Simulation summary

C18H13BF2N2O3 in P-1, No. 2 / r2SCAN+rVV10 / electron effective mass at 5° from [111] 11 m_e / electron effective mass at 13° from [11−1] 20 m_e
UTl2O2F4 in C2/m, No. 12 / r2SCAN+rVV10 / electron effective mass in a direction tilted 3 degrees from the c axis 33 m_e / me* along b 42 m_e
LaAgCs2I6 in P-3m1, No. 164 / r2SCAN+rVV10 / ab-plane effective electron mass 0.58 m_e / me*[001] 9.1 m_e
Cs2Se2O5 in Cm, No. 8 / r2SCAN+rVV10 / electron effective mass at 19° from [101] 1.2 m_e / electron effective mass at 17° from [10−1] 3.1 m_e / me* along b 41 m_e
Cd2GeS4 in I-42m, No. 121 / r2SCAN+rVV10 / ab-plane effective electron mass 0.24 m_e / me*[001] 0.31 m_e
Rb2WBr2F4 in I4/mmm / r2SCAN+U+rVV10 / ab-plane effective electron mass 20 m_e
GaTlTeO6 in P-31c, No. 163 / r²SCAN / ab-plane effective electron mass 0.20 m_e / me*[001] 0.19 m_e
Y3SbO3 in C2/m / r²SCAN / electron effective mass at 5° from [101] 1.9 m_e / me* along b 2.8 m_e / electron effective mass at 2° from [10−1] 8.0 m_e
C11H10Br2O3 in P21, No. 4 / r2SCAN+rVV10 / me* along b 2.1 m_e / electron effective mass along [100] 3.1 m_e
KNH4O in C2/m, No. 12 / r2SCAN+rVV10 / electron mass 13° off the ab-plane normal 0.49 m_e / electron effective mass at 13° from the a axis 0.50 m_e / me* along b 0.53 m_e
C32H20Co2N2O8 in C2/m / r2SCAN+rVV10 / electron effective mass in a direction tilted 11 degrees from the c axis 2.5 m_e / CB effective mass me* at 11° from the a* direction 5.8 m_e / me* along b 16 m_e
Ce2O2CN2 in P63/mmc, No. 194 / r²SCAN / ab-plane effective electron mass 4.5 m_e
Ni2SrS4 in P21/m, No. 11 / r²SCAN / CB effective mass me* at 16° from the a* direction 0.57 m_e / me* along b 1.5 m_e / electron effective mass in a direction tilted 16 degrees from the c axis 1.6 m_e
Pd2AuF6 in C2/m / r2SCAN+rVV10 / me* along b 3.2 m_e / electron mass 36° off the ab-plane normal 23 m_e
DyCe3Rb4S8 in R-3m, No. 166 / r2SCAN+rVV10 / ab-plane effective electron mass 1.0 m_e / me*[001] 1.0 m_e
C8H24Cl4N2Pd in P42/mnm / r2SCAN+rVV10 / ab-plane effective electron mass 7.8 m_e / me*[001] 3.1 m_e
NaTcO5P in C2/c, No. 15 / r²SCAN / CB effective mass me* at 2° from the a* direction 5.8 m_e / me* along b 7.8 m_e / electron effective mass in a direction tilted 2 degrees from the c axis 33 m_e
CrGa2InSe6 in C2/c, No. 15 / r²SCAN / electron effective mass at 8° from the a axis 0.90 m_e / me* along b 1.1 m_e / electron mass 8° off the ab-plane normal 5.0 m_e
CoK2CsO2 in I4/mmm, No. 139 / r²SCAN / ab-plane effective electron mass 0.46 m_e
ScAlB2O6 in R-3, No. 148 / r²SCAN / ab-plane effective electron mass 2.9 m_e / me*[001] 11 m_e
La2SrTe4 in Cmcm, No. 63 / r2SCAN+rVV10 / electron effective mass along [100] 0.31 m_e / me* along b 0.86 m_e / me*[001] 1.8 m_e
SnAgNaCl6 in P-31c, No. 163 / r2SCAN+rVV10 / ab-plane effective electron mass 0.62 m_e / me*[001] 0.52 m_e
C6H20N6O8Pt in P-1, No. 2 / r2SCAN+rVV10 / electron effective mass at 7° from the a axis 4.5 m_e / electron effective mass m* along a direction tilted 8° from the reciprocal axis b* 18 m_e / electron mass 11° off the ab-plane normal 32 m_e
ZnAgSr2F8 in P-1, No. 2 / r²SCAN / electron effective mass along [1−10] 7.9 m_e
CaZrO3 in I4/mcm / r²SCAN / ab-plane effective electron mass 1.1 m_e / me*[001] 0.58 m_e
Ga2CaSb2O7 in R32, No. 155 / r²SCAN / ab-plane effective electron mass 0.62 m_e
C16H12ClNO2S in Cc, No. 9 / r2SCAN+rVV10 / me* along b 9.1 m_e / me*[001] 18 m_e
Ba3SrRu2O9 in C2/c / r²SCAN / me* along b 2.2 m_e / electron effective mass along [100] 3.7 m_e
AcNaSe2 in I41/amd, No. 141 / r2SCAN+rVV10 / ab-plane effective electron mass 0.81 m_e / me*[001] 0.48 m_e
La3AuSiSe7 in P63 / r2SCAN+rVV10 / ab-plane effective electron mass 0.98 m_e / me*[001] 0.78 m_e
C14H15O22S4Sc3 in P-1 / r2SCAN+rVV10 / electron mass 16° off the ab-plane normal 1.8 m_e / electron effective mass at 9° from the a axis 11 m_e / effective mass of electrons normal to the (010) plane 31 m_e
MoH5C9O3F3 in P1, No. 1 / r2SCAN+rVV10 / electron effective mass m* along a direction tilted 24° from the reciprocal axis b* 13 m_e / electron effective mass at 19° from [01−1] 33 m_e